DFT results

LDA predicts that SrCaCl4 (space group Cmmm) has a directionally averaged hole effective mass (harmonic mean) of 2.153 m_0.
PBEsol predicts that GaAl5P5As (space group Cm) has a directionally averaged hole effective mass (harmonic mean) of 0.330 m_0, a G_Hill of 45.57 GPa, a VRH Young's modulus of 115.8 GPa, a Poisson's ratio (Voigt–Reuss–Hill average) of 0.270 and a Vickers hardness predicted by an empirical model of 6.881 GPa.
r2SCAN predicts that SrAg2S2 (space group P-3m1) has a directionally averaged hole effective mass (harmonic mean) of 0.446 m_0.
r2SCAN gives SnGeSTe (space group Cm) a directionally averaged hole effective mass (harmonic mean) of 0.286 m_0.
TM gives CsKCd2P2 (space group P-3m1) a directionally averaged hole effective mass (harmonic mean) of 0.119 m_0.
TASK predicts that CdPSeTe2 (space group C2/m) has a directionally averaged hole effective mass (harmonic mean) of 0.640 m_0.
MS2 gives YBiO2I2 (space group P4mm) a directionally averaged hole effective mass (harmonic mean) of 0.647 m_0.
PBEsol+SOC predicts that LaGaSe2 (space group Pm) (remark: doubtful: the gap is so narrow that the bands may be inverted) has a directionally averaged hole effective mass (harmonic mean) of 0.314 m_0.
r2SCAN predicts that Sn2Cd3STe4 (space group R3m) has a directionally averaged hole effective mass (harmonic mean) of 0.469 m_0.
r2SCAN+D3(BJ) predicts that In2Br4ICl (space group Cm) (remark: doubtful) has a directionally averaged hole effective mass (harmonic mean) of 2.324 m_0.
WC gives RbCu3TeSe (space group P3m1) a directionally averaged hole effective mass (harmonic mean) of 0.447 m_0.
r2SCAN predicts that RbLaO2 (space group P63/mmc) has a directionally averaged hole effective mass (harmonic mean) of 1.627 m_0.
AM05 predicts that RbCsHgTe (space group F-43m) has a directionally averaged hole effective mass (harmonic mean) of 0.911 m_0, a G_Hill of 7.51 GPa, a VRH Young's modulus of 19.30 GPa, a single-crystal elastic constant C11 of 20.39 GPa and a single-crystal elastic constant C12 of 12.31 GPa.
HSE06 predicts that Ba3HgN2O (space group P4/mmm) (remark: doubtful) has a directionally averaged hole effective mass (harmonic mean) of 0.658 m_0.
r2SCAN+D3(BJ) gives Mg3Cd3HfO8 (space group C2/m) (remark: doubtful) a directionally averaged hole effective mass (harmonic mean) of 0.757 m_0.
PBEsol gives Mg2Au4Se5S3 (space group P1) (remark: doubtful) a directionally averaged hole effective mass (harmonic mean) of 0.818 m_0.
PBEsol gives MgZnSi2O6 (space group I222) a directionally averaged hole effective mass (harmonic mean) of 2.501 m_0, an ω_max(Γ) of the simulation cell of 1102 cm⁻¹ and a formation energy referenced to the Ibam phases of ZnSiO3 and MgSiO3 of -3.669 meV/atom.
SCAN+rVV10 predicts that Ba3Sr3S2Se4 (space group C2) has a directionally averaged hole effective mass (harmonic mean) of 0.591 m_0.
PBEsol predicts that NaMg2GaO4 (space group I-42m) (remark: doubtful: it relaxed to a cell whose proportions differ from the given one's by over 8%) has a directionally averaged hole effective mass (harmonic mean) of 1.100 m_0.
PBEsol predicts that MgCdZn2Te3S (space group Cm) has a directionally averaged hole effective mass (harmonic mean) of 0.245 m_0, a G_Hill of 18.28 GPa, a VRH Young's modulus of 48.65 GPa, an ω_max(Γ) of the simulation cell of 315.3 cm⁻¹, a formation energy referenced to the P-42m phases of MgCdZn2S4 and MgCdZn2Te4 of 32.45 meV/atom and a Poisson's ratio (Voigt–Reuss–Hill average) of 0.330.
vdW-DF-C09 predicts that HgIn4P4Se (space group R3m) (remark: doubtful: the gap is so narrow that the bands may be inverted) has a directionally averaged hole effective mass (harmonic mean) of 0.078 m_0.
vdW-DF3-opt1 predicts that Mg3Zn3Se5Te (space group P3m1) has a directionally averaged hole effective mass (harmonic mean) of 0.308 m_0.
EV93 gives Sr2MgBi2 (space group Cmc21) a directionally averaged hole effective mass (harmonic mean) of 0.496 m_0.
WC gives TlRbHgTe (space group F-43m) a directionally averaged hole effective mass (harmonic mean) of 0.835 m_0, a G_Hill of 1.34 GPa, a VRH Young's modulus of 3.94 GPa, a single-crystal elastic constant C11 of 28.80 GPa and a single-crystal elastic constant C12 of 18.92 GPa.
TASK predicts that SnBiF5 (space group C2/c) (remark: doubtful) has a directionally averaged hole effective mass (harmonic mean) of 0.863 m_0.
r2SCAN+D3(BJ)-ATM predicts that B5PAs3Sb (space group R3m) has a directionally averaged hole effective mass (harmonic mean) of 0.277 m_0.
PBEsol gives Cd2Mg2SeTe3 (space group Pmm2) a directionally averaged hole effective mass (harmonic mean) of 0.296 m_0, a G_Hill of 13.20 GPa, a VRH Young's modulus of 35.74 GPa, a Poisson's ratio (Voigt–Reuss–Hill average) of 0.354 and an aggregate compressional wave velocity V_P of 3.495 km/s.
rev-vdW-DF2 predicts that Na2InSbI3Br3 (space group P1) has a directionally averaged hole effective mass (harmonic mean) of 0.422 m_0.
r2SCAN predicts that BeZn2STeSe (space group C2) has a directionally averaged hole effective mass (harmonic mean) of 0.342 m_0, an ω_max(Γ) of the simulation cell of 501.8 cm⁻¹ and a formation energy referenced to the Imm2 phases of BeZn2SSe2 and BeZn2STe2 of 9.555 meV/atom.
r2SCAN+D3(BJ) predicts that LuBrI2 (space group P2_1/m) (remark: doubtful) has a directionally averaged hole effective mass (harmonic mean) of 0.591 m_0.
LDA gives Rb2SeBr4 (space group I4/mmm) a directionally averaged hole effective mass (harmonic mean) of 4.846 m_0.
rev-vdW-DF2 predicts that CsKTiF6 (space group P312) (remark: doubtful) has a directionally averaged hole effective mass (harmonic mean) of 4.114 m_0.